Computed values

## Ti2NbN3 [No. 71]
r2SCAN meta-GGA results
unscreened Drude ħω_p: 7.44 eV
minimum unscreened plasma energy over polarizations: 6.10 eV
lowest bulk plasmon energy: 3.20 eV
transparency bandwidth above the plasmon resonance: 0.00 eV
plasmonic FOM (−Re ε/Im ε) at 633 nm: 3.3
solar absorptance at zero transmittance: 18 %

## SrNi2RhGa4 [No. 166]
r2SCAN meta-GGA results
unscreened Drude ħω_p: 4.34 eV
minimum unscreened plasma energy over polarizations: 2.10 eV
lowest bulk plasmon energy: 13.67 eV
plasmonic FOM (−Re ε/Im ε) at 633 nm: 0.35
solar absorptance at zero transmittance: 44 %
light transmittance τv of a 10 nm layer: 37 %

## YAgAs2 [No. 139]
r2SCAN meta-GGA results
unscreened Drude ħω_p: 5.05 eV
minimum unscreened plasma energy over polarizations: 1.10 eV
lowest bulk plasmon energy: 15.84 eV
solar absorptance at zero transmittance: 48 %
light transmittance τv of a 10 nm layer: 33 %
width of the hyperbolic frequency range: 0.83 eV

## HoAuSn [No. 186]
r2SCAN meta-GGA results
unscreened Drude ħω_p: 1.69 eV
minimum unscreened plasma energy over polarizations: 1.12 eV
lowest bulk plasmon energy: 13.45 eV
solar absorptance at zero transmittance: 49 %
light transmittance τv of a 10 nm layer: 14 %
width of the hyperbolic frequency range: 0.00 eV